DFT results

* amorphous InGaZnO4, O atom (bonded to 2 Ga and 1 Zn; to 2 Ga and 2 Zn without the defect; 3.64 Å from the defect) at interstitial H (charge +1; as a hydroxyl; nearest metals Ga at 2.4 Å, Zn at 2.4 Å, Zn at 2.5 Å, Zn at 2.8 Å and Ga at 2.9 Å): r²SCAN (remark: such values missed their lab check; a learned potential made the glass) ¹⁷O quadrupolar coupling constant C_Q 4.95 MHz, EFG asymmetry parameter η 0.82
* amorphous In-Ga oxide (In:Ga = 1:1), O atom (bonded to 2 In; 3.77 Å from the defect) at an O vacancy holding one H (charge -1; as H on metal; the missing O was bonded to 3 In; nearest metals In at 1.6 Å, In at 2.1 Å, Ga at 3.1 Å, In at 3.5 Å and In at 3.6 Å): r²SCAN (remark: not checked against measurements; a learned potential made the glass; it may ionize in a larger cell; metals trap two of the electrons, and in HSE06 such forms are almost never as stable as charge +1; without the cell's charged background, about 0.2 eV higher per unit of positive charge; with the core hole its sign may differ) O 1s BE shift (initial state only) vs. mean O BE of the defect-free film -1.01 eV, initial-state O 1s core-level binding energy shift relative to the same atom in the defect-free structure 0.09 eV
* reaction RuCl₂(CO)₃* + Si* → RuCl(CO)₃* + SiCl* on the Ru(0001) surface: r2SCAN+rVV10//rev-vdW-DF2 (remark: this method puts whole depositions too far uphill) ΔE_rxn (species adsorbed separately) -0.61 eV
* gas-phase ion-pair dissociation e⁻ + ReBr₅ → ReBr₄⁺ + Br⁻ + e⁻: r2SCAN-D4//ωB97X-D3(BJ) (remark: not checked against measurements) 0 K thermochemical threshold energy 6.49 eV
* reaction Rh(hfac)* → Rh* + hfac* on Rh(211), hfac: hexafluoroacetylacetonate: r2SCAN+rVV10//rev-vdW-DF2 (remark: the same calculation in rev-vdW-DF2 missed its lab check; the barrier may be too low, as DFT didn't follow the whole path; the saddle is mainly another motion than the bond's breaking; the slab's lower magnetic state isn't used) Ea from the adsorbed reactant 0.74 eV
* a free-standing (101) film of 8 cation layers cut from polar orthorhombic (Pca21) Hf0.5Zr0.5O2, polar axis c, Hf and Zr in alternate planes, with 5 H2O taken up on each face per 37 Å² cell: one-shot HSE06 on r2SCAN+rVV10 orbitals and geometries (remark: not checked against measurements; includes the effect of the field from its faces' net charge) slab energy in excess of the bulk crystal and free H₂O at 0 K, divided by the total area of both surfaces -0.457 J m⁻², total energy referenced to the bulk monoclinic (P21/c) crystal and isolated H₂O molecules at T = 0 K -65.1 meV per cation
* phosphorus incorporated at one Si lattice site 4.1 Å beneath the NbSi₂(101̄2) surface (Si-terminated): RPBE on rescaled rev-vdW-DF2 geometries (remark: the same calculation in rev-vdW-DF2 missed its lab check on pure metals) substitution energy of P for Si (P referenced to gas-phase PH₃ minus 3/2 H₂, Si to solid Si) -0.02 eV
* α-quartz SiO₂(0001) after exchange of 7.0 O/nm² for F at a F:O ratio of 2:1, starting from the bare siloxane termination, removal of one surface atom as SiF4(g), surface area of 1.44 nm² per cell: r2SCAN+rVV10 (remark: not checked against measurements; a rebuilt layer, which a real surface needn't reach; an upper bound) E_removal (easiest site found, any ligands from the surface) 1.87 eV
* monoclinic zirconium dioxide in P2₁/c, oxygen–hydrogen complex (Oᵢ–Hᵢ), charge -1, atom: O with 3 Zr at 2.09 to 2.14 Å and 3 O at 2.32 to 2.63 Å, 2.3 Å from the defect: HSE06 ΔSCF on r2SCAN geometries (remark: such values missed their lab check) O 1s core-level shift relative to the same site in the perfect crystal -0.66 eV, ΔEB(O 1s) relative to the perfect-crystal O site average -0.91 eV
* the gas-phase ion-pair formation e⁻ + AsBr2 → AsBr⁺ + Br⁻ + e⁻: ωB97M-V//ωB97X-D3(BJ) (remark: not checked against measurements) 0 K thermochemical threshold energy 7.98 eV
* non-crystalline In-Ga oxide of metal composition In:Ga = 1:5, O atom (neighbours Ga at 1.94 Å (which has 3 O), Ga at 1.97 Å (5 O), In at 2.22 Å (6 O), In at 2.34 Å (5 O); 2.84 Å from the defect) at an O vacancy (charge +1; the missing O was bonded to 1 In and 2 Ga; nearest metals Ga at 1.5 Å, Ga at 2.5 Å, In at 2.6 Å, In at 3.4 Å and Ga at 3.6 Å): LAK on r2SCAN geometries (remark: a learned potential made the glass; this form is never the stable one in HSE06) atomic s spin population ρs in the PAW sphere 0.008 electrons, p component of the local spin magnetization in the PAW sphere 0.047 electrons
* initially bare anatase TiO2(101), after replacing 2.6 O per nm² by S, reaction O(surface) + 1/2 S2(g) → S(surface) + 1/2 O2(g), 1.16 nm² cell: rev-vdW-DF2//r2SCAN+rVV10 (remark: not checked against measurements) average reaction energy from zero to this coverage 1.87 eV